Calculated properties

Compound & Space group & System & Method & Remark & Result \\
\hline
a-InGaZnO (In:Ga:Zn = 10:1:1) & - & metal with a share of the trapped electrons at an O vacancy (charge 0) & r²SCAN ΔSCF & not checked against measurements; a learned potential made the glass; some sites may ionize in a larger cell; some sites aren't minima in HSE06; some sites include a lasting rearrangement of the glass & core-level Ga 2p binding-energy shift (relative to its element's mean in the defect-free film, mean over 7 sites where that is Ga) -0.39 eV; core-level Ga 2p binding-energy shift (relative to its element's mean in the defect-free film, lowest of 7 sites where that is Ga) -0.77 eV; core-level Ga 2p binding-energy shift (relative to its element's mean in the defect-free film, highest of 7 sites where that is Ga) 0.14 eV; scatter (1σ) of the core-level Ga 2p binding-energy shift (over 7 sites where that is Ga) 0.36 eV \\
amorphous Ga-Zn oxide (Ga:Zn = 1:1) & - & Ga atom (with a share of the trapped electrons; neighbours O at 1.87, 1.88 and 2.10 Å; nearest metal Zn at 2.62 Å; 1.49 Å from the defect) at an O vacancy (charge 0; the missing O was bonded to 1 Ga and 2 Zn; nearest metals Ga at 1.5 Å, Zn at 1.6 Å, Zn at 1.8 Å, Zn at 2.9 Å and Zn at 3.8 Å) & r²SCAN ΔSCF & not checked against measurements; a learned potential made the glass & core-level Ga 2p binding-energy shift (relative to its element's mean in the defect-free film) -0.29 eV \\
SiO$_2$ on polar GaN surfaces & - & Ga atom (bonded to 3 N at 1.87 to 1.89 Å; 2.3 Å from the defect's centre; 1.1 Å into the GaN from the interface at the Ga face (0001) of GaN) at an O vacancy (charge +2; 0.7 Å into the amorphous SiO2 from the interface at the Ga face (0001) of GaN) in a stack & HSE06 ΔSCF & atoms' shifts narrowly missed their lab check; one small model of the interface & core-level Ga 2p binding-energy shift (relative to the mean line inside the GaN without the defect) 1.91 eV \\
amorphous In-Ga-O with In:Ga = 2:1 & - & Ga atom (neighbours O at 1.87, 1.91, 1.96 and 2.24 Å; H at 1.64 Å; nearest metal Ga at 2.81 Å; 1.64 Å from the defect) at an O vacancy holding one H (charge +1; as H on metal; the missing O was bonded to 2 In and 2 Ga; nearest metals Ga at 1.8 Å, In at 2.2 Å, Ga at 2.3 Å, In at 2.4 Å and Ga at 3.4 Å) & LAK ΔSCF on r²SCAN geometries & not checked against measurements; a learned potential made the glass; the structure isn't a minimum in HSE06; without the cell's charged background, about 0.2 eV higher per unit of positive charge & core-level Ga 2p binding-energy shift (relative to its element's mean in the defect-free film) 0.16 eV \\
amorphous In-Ga oxide (In:Ga = 1:5) & - & Ga atom (with a share of the trapped electrons; neighbours O at 1.89, 1.91 and 1.92 Å; nearest metal Ga at 2.44 Å; 4.76 Å from the defect) at interstitial H (charge -1; as a hydroxyl; nearest metals Ga at 2.2 Å, In at 2.6 Å, Ga at 2.8 Å, Ga at 2.8 Å and Ga at 3.1 Å) & LAK ΔSCF on r²SCAN geometries & not checked against measurements; a learned potential made the glass; metals trap two of the electrons, and in HSE06 such forms are almost never as stable as charge +1; includes a lasting rearrangement of the glass; without the cell's charged background, about 0.2 eV higher per unit of positive charge & core-level Ga 2p binding-energy shift (relative to its element's mean in the defect-free film) -0.82 eV \\
Al$_2$O$_3$/Ga-terminated GaSb(001) & - & Ga atom (bonded to 1 H at 1.74 Å, 2 O at 1.88 to 1.97 Å and 1 Sb at 2.54 Å; 0.8 Å into the GaSb from the interface) in a stack & HSE06 ΔSCF & atoms' shifts narrowly missed their lab check; one small model of the interface & core-level Ga 2p binding-energy shift (relative to the mean line inside the GaSb) 0.23 eV \\
amorphous Ga-Zn oxide (Ga:Zn = 2:1) & - & Ga atom (neighbours O at 1.83, 1.88 and 1.90 Å; H at 1.56 Å; nearest metal Ga at 3.00 Å; 1.56 Å from the defect) at interstitial H (charge -1; as H on metal; nearest metals Ga at 1.6 Å, Ga at 2.7 Å, Zn at 3.0 Å, Zn at 3.0 Å and Ga at 3.1 Å) & LAK ΔSCF on r²SCAN geometries & not checked against measurements; a learned potential made the glass; usually not the lowest form at this charge; without the cell's charged background, about 0.2 eV higher per unit of positive charge & core-level Ga 2p binding-energy shift (relative to its element's mean in the defect-free film) -0.49 eV \\
amorphous Ga-Zn-O with Ga:Zn = 1:5 & - & metal with a share of the trapped electrons at interstitial H (charge -1; with two electrons trapped on metals) & LAK ΔSCF on r²SCAN geometries & not checked against measurements; a learned potential made the glass; without the cell's charged background, about 0.2 eV higher per unit of positive charge; some sites may ionize in a larger cell; most sites include a lasting rearrangement of the glass; most sites are probably less stable than at charge +1 & core-level Ga 2p binding-energy shift (relative to its element's mean in the defect-free film, mean over 11 sites where that is Ga) -0.55 eV; core-level Ga 2p binding-energy shift (relative to its element's mean in the defect-free film, lowest of 11 sites where that is Ga) -1.06 eV; core-level Ga 2p binding-energy shift (relative to its element's mean in the defect-free film, highest of 11 sites where that is Ga) -0.21 eV \\
amorphous Ga-Zn-O with Ga:Zn = 5:1 & - & Ga atom (neighbours O at 1.86, 1.87, 1.96 and 2.18 Å; H at 1.55 Å; nearest metal Ga at 2.77 Å; 1.55 Å from the defect) at interstitial H (charge -1; as H on metal; nearest metals Ga at 1.6 Å, Ga at 2.1 Å, Ga at 2.5 Å, Ga at 3.0 Å and Ga at 3.7 Å) & LAK ΔSCF on r²SCAN geometries & not checked against measurements; a learned potential made the glass; usually not the lowest form at this charge; includes a lasting rearrangement of the glass; without the cell's charged background, about 0.2 eV higher per unit of positive charge & core-level Ga 2p binding-energy shift (relative to its element's mean in the defect-free film) -0.44 eV \\
melt-quenched amorphous InGaZnO$_4$ (quench rate 3 K/ps) & - & nearest metal to an H on metal at an O vacancy holding one H (charge +1) & HSE06 ΔSCF on r²SCAN geometries & not checked against measurements; a learned potential made the glass; without the cell's charged background, about 0.2 eV higher per unit of positive charge; some sites include a lasting rearrangement of the glass & core-level Ga 2p binding-energy shift (relative to its element's mean in the defect-free film, mean over 10 sites where that is Ga) 0.24 eV; core-level Ga 2p binding-energy shift (relative to its element's mean in the defect-free film, lowest of 10 sites where that is Ga) -0.06 eV; core-level Ga 2p binding-energy shift (relative to its element's mean in the defect-free film, highest of 10 sites where that is Ga) 0.69 eV \\
zinc-blende GaAs & F-43m & Tc on Ga's site, charge 0, atom: Ga with 4 As at 2.45 to 2.47 Å, 4.0 Å from the defect & r²SCAN ΔSCF & such values missed their lab check, which had only other elements; one k-point can split like atoms by about 0.3 eV & core-level Ga 2p binding-energy shift (relative to the perfect crystal) -0.11 eV; initial-state part of the Ga 2p shift (relative to the perfect crystal) -0.05 eV; final-state (screening) part of the Ga 2p shift (relative to the perfect crystal) -0.06 eV \\
a-InGaZnO (In:Ga:Zn = 1:2:1) & - & Ga atom (with a share of the trapped electrons; neighbours O at 1.94, 2.01 and 2.07 Å; nearest metal Zn at 2.46 Å; 1.85 Å from the defect) at an O vacancy holding one H (charge -1; as H on metal; the missing O was bonded to 1 In, 1 Ga and 1 Zn; nearest metals Zn at 1.7 Å, Ga at 1.9 Å, In at 2.6 Å, Ga at 3.0 Å and Ga at 3.4 Å) & r²SCAN ΔSCF & not checked against measurements; a learned potential made the glass; it may ionize in a larger cell; metals trap two of the electrons, and in HSE06 such forms are almost never as stable as charge +1; without the cell's charged background, about 0.2 eV higher per unit of positive charge & core-level Ga 2p binding-energy shift (relative to its element's mean in the defect-free film) -0.69 eV \\
amorphous Al$_2$O$_3$ film on a β-Ga$_2$O$_3$(-201) substrate & - & Ga atom (bonded to 1 H at 1.57 Å and 3 O at 1.88 to 1.93 Å; bonded to the added H; 0.2 Å into the β-Ga2O3 from the interface) at interstitial H (charge -1; 1.1 Å into the amorphous Al2O3 from the interface) in a stack & r²SCAN ΔSCF on HSE06 geometries & atoms' shifts narrowly missed their lab check; one small model of the interface; the glass has partly ordered & core-level Ga 2p binding-energy shift (relative to the mean line inside the β-Ga2O3 without the defect) -0.99 eV \\
a-InGaZnO (In:Ga:Zn = 2:1:3) & - & Ga atom (neighbours O at 1.80, 1.87 and 1.88 Å; H at 1.61 Å; nearest metal Zn at 2.88 Å; 1.61 Å from the defect) at interstitial H (charge -1; as H on metal; nearest metals Ga at 1.6 Å, In at 2.1 Å, In at 2.9 Å, Zn at 3.4 Å and Ga at 3.7 Å) & LAK ΔSCF on r²SCAN geometries & not checked against measurements; a learned potential made the glass; usually not the lowest form at this charge; includes a lasting rearrangement of the glass; without the cell's charged background, about 0.2 eV higher per unit of positive charge & core-level Ga 2p binding-energy shift (relative to its element's mean in the defect-free film) 0.25 eV \\
a-InGaZnO (In:Ga:Zn = 1:3:2) & - & Ga atom (neighbours O at 1.78, 1.82, 1.87 and 1.95 Å; nearest metal Ga at 2.75 Å; 2.37 Å from the defect) at an O vacancy (charge +2; the missing O was bonded to 1 In and 2 Ga; nearest metals Ga at 2.4 Å, In at 2.5 Å, Ga at 2.5 Å, Zn at 2.9 Å and Zn at 3.3 Å) & r²SCAN ΔSCF & not checked against measurements; a learned potential made the glass; without the cell's charged background, about 0.2 eV higher per unit of positive charge & core-level Ga 2p binding-energy shift (relative to its element's mean in the defect-free film) 0.44 eV \\
zinc(II) oxide & - & Ag substituting for Zn next to Ga substituting for Zn, charge 0, atom: Ga with 4 O at 1.82 to 1.88 Å, part of the defect & PBEsol ΔSCF on r²SCAN geometries & such values missed their lab check, which had only other elements & core-level Ga 2p binding-energy shift (relative to Ga on Zn's site at charge +1) -0.52 eV \\